Within RPBE ΔSCF on r²SCAN+rVV10 geometries, a surface Mo atom (bonded to O and 10 Mo; 1.2 Å below the surface's top heavy atom; one of 8 alike) of Mo(110), with half a layer of O in threefold hollows (2×1) is found to have a Mo 3d5/2 core-level binding energy (CLBE, Fermi-level reference, aligned to one measured peak) of 228.00 eV and a Mo 3d5/2 binding energy shift relative to the substrate peak of 0.11 eV.